HSE06 on r2SCAN geometries predicts that an O atom (bonded to 2 In and 1 Zn at 1.86 to 2.12 Å) in amorphous In-Ga-Zn oxide (In:Ga:Zn = 3:1:2) (defect-free, quenched sample 3) (remark: such values missed their lab check; a learned potential made the glass) has a quadrupole coupling C_Q of ¹⁷O of 4.21 MHz. HSE06 on r2SCAN geometries gives an O atom (bonded to 2 Ga and 2 Zn; 3.41 Å from the defect) at an O vacancy (charge 0; the missing O was bonded to 2 Ga and 1 Zn; nearest metals Ga at 1.3 Å, Zn at 1.9 Å, Ga at 2.5 Å, Ga at 3.1 Å and Zn at 3.4 Å) in amorphous InGaZnO$_{4}$ (remark: such values missed their lab check; a learned potential made the glass) a quadrupole coupling C_Q of ¹⁷O of 3.21 MHz. LAK on r2SCAN geometries gives an O atom (bonded to 1 Ga and 2 Zn; to 1 In, 1 Ga and 1 Zn without the defect; 2.42 Å from the defect) at interstitial H (charge -1; as H on metal; nearest metals In at 1.7 Å, Ga at 2.6 Å, Zn at 2.7 Å, Ga at 2.8 Å and Zn at 3.1 Å) in amorphous oxide with a metal composition of In:Ga:Zn = 2:1:3 (remark: such values missed their lab check; a learned potential made the glass; usually not the lowest form at this charge; includes a lasting rearrangement of the glass) a quadrupole coupling C_Q of ¹⁷O of 4.26 MHz. LAK on r2SCAN geometries gives an O atom (bonded to 3 In and 1 Ga at 2.03 to 2.18 Å) in amorphous indium-gallium oxide (1:1 In:Ga) (defect-free, quenched sample 4) (remark: such values missed their lab check; a learned potential made the glass) a quadrupole coupling C_Q of ¹⁷O of 1.99 MHz. r²SCAN predicts that an O atom (bonded to 1 In and 2 Ga; 2.62 Å from the defect) at interstitial H (charge -1; as a hydroxyl; nearest metals Zn at 2.5 Å, Ga at 2.6 Å, In at 2.8 Å, In at 2.9 Å and In at 3.0 Å) in amorphous oxide with a metal composition of In:Ga:Zn = 2:3:1 (remark: such values missed their lab check; a learned potential made the glass; metals trap two of the electrons, and in HSE06 such forms are almost never as stable as charge +1; includes a lasting rearrangement of the glass) has a quadrupole coupling C_Q of ¹⁷O of 4.90 MHz and a field-gradient asymmetry η of 0.41. LAK on r2SCAN geometries gives an O atom (bonded to 2 In and 1 Zn; 2.62 Å from the defect) at interstitial H (charge -1; as H on metal; nearest metals In at 1.9 Å, In at 1.9 Å, Zn at 2.7 Å, In at 3.2 Å and In at 3.3 Å) in amorphous oxide with a metal composition of In:Ga:Zn = 3:2:1 (remark: such values missed their lab check; a learned potential made the glass; usually not the lowest form at this charge) a quadrupole coupling C_Q of ¹⁷O of 2.97 MHz. LAK on r2SCAN geometries predicts that an O atom (bonded to 1 In and 2 Ga at 1.82 to 2.20 Å) in amorphous indium-gallium oxide (1:5 In:Ga) (defect-free, quenched sample 2) (remark: such values missed their lab check; a learned potential made the glass) has a quadrupole coupling C_Q of ¹⁷O of 5.91 MHz. r²SCAN gives an O atom (bonded to 4 Zn; 2.94 Å from the defect) at an O vacancy holding one H (charge +1; as H on metal; the missing O was bonded to 1 Ga and 3 Zn; nearest metals Ga at 1.8 Å, Zn at 1.9 Å, Zn at 2.4 Å, Zn at 3.0 Å and Zn at 3.2 Å) in amorphous gallium-zinc oxide (1:2 Ga:Zn) (remark: such values missed their lab check; a learned potential made the glass) a quadrupole coupling C_Q of ¹⁷O of 2.26 MHz and a field-gradient asymmetry η of 0.25. r²SCAN predicts that an O atom (bonded to 1 In and 2 Ga at 1.84 to 2.14 Å) in amorphous oxide with a metal composition of In:Ga:Zn = 2:2:1 (defect-free, quenched sample 8) (remark: such values missed their lab check; a learned potential made the glass) has a quadrupole coupling C_Q of ¹⁷O of 6.38 MHz and a field-gradient asymmetry η of 0.27. HSE06 on r2SCAN geometries predicts that an O atom (bonded to 2 In and 1 Ga; 2.77 Å from the defect) at an O vacancy holding one H (charge +1; as H on metal; the missing O was bonded to 3 In and 1 Ga; nearest metals In at 2.2 Å, In at 2.3 Å, Zn at 2.8 Å, In at 2.8 Å and Ga at 3.3 Å) in amorphous In-Ga-Zn oxide (In:Ga:Zn = 4:1:1) (remark: such values missed their lab check; a learned potential made the glass) has a quadrupole coupling C_Q of ¹⁷O of 5.22 MHz. HSE06 on r2SCAN geometries gives an O atom (bonded to 2 In and 1 Ga; 3.02 Å from the defect) at interstitial H (charge +1; as a hydroxyl; nearest metals Ga at 2.5 Å, In at 2.7 Å, Ga at 2.8 Å, In at 3.1 Å and Ga at 3.2 Å) in amorphous oxide with a metal composition of In:Ga:Zn = 1:4:1 (remark: such values missed their lab check; a learned potential made the glass) a quadrupole coupling C_Q of ¹⁷O of 4.68 MHz. HSE06 on r2SCAN geometries predicts that an O atom (neighbours Ga at 1.87 Å (which has 4 O), Ga at 1.90 Å (4 O), In at 2.23 Å (5 O), In at 2.62 Å (5 O); 2.4 Å from the defect) at an O vacancy holding one H (charge +1; as H on metal; the missing O was bonded to 3 In; nearest metals In at 2.0 Å, In at 2.2 Å, In at 2.2 Å, Ga at 3.0 Å and Zn at 3.1 Å) in amorphous oxide with a metal composition of In:Ga:Zn = 4:2:3 (remark: such values missed their lab check; a learned potential made the glass) has a quadrupole coupling C_Q of ¹⁷O of 3.30 MHz and a field-gradient asymmetry η of 0.66. r²SCAN predicts that an O atom (bonded to 3 In and 1 Ga at 1.85 to 2.30 Å) in amorphous indium-gallium oxide (3:1 In:Ga) (defect-free, quenched sample 4) (remark: such values missed their lab check; a learned potential made the glass) has a quadrupole coupling C_Q of ¹⁷O of 2.36 MHz and a field-gradient asymmetry η of 0.78. r2SCAN with semicore states predicts that an O atom (bonded to 2 In and 1 Zn at 1.89 to 2.11 Å) in amorphous In-Zn oxide (In:Zn = 1:2) (defect-free, quenched sample 1) (remark: such values missed their lab check; a learned potential made the glass) has a quadrupole coupling C_Q of ¹⁷O of 4.82 MHz. r²SCAN predicts that an O atom (bonded to 4 In at 2.16 to 2.40 Å) in amorphous oxide with a metal composition of In:Ga:Zn = 2:1:1 (defect-free, quenched sample 4) (remark: such values missed their lab check; a learned potential made the glass) has a quadrupole coupling C_Q of ¹⁷O of -2.42 MHz and a field-gradient asymmetry η of 0.41. r²SCAN predicts that an O atom (bonded to 3 Zn; 2.98 Å from the defect) at an O vacancy holding one H (charge -1; as H on metal; the missing O was bonded to 4 Zn; nearest metals Zn at 1.1 Å, Zn at 1.6 Å, Zn at 2.2 Å, Zn at 3.2 Å and Zn at 3.3 Å) in amorphous In-Ga-Zn oxide (In:Ga:Zn = 1:1:4) (remark: such values missed their lab check; a learned potential made the glass; metals trap two of the electrons, and in HSE06 such forms are almost never as stable as charge +1; includes a lasting rearrangement of the glass) has a quadrupole coupling C_Q of ¹⁷O of 4.38 MHz and a field-gradient asymmetry η of 0.72.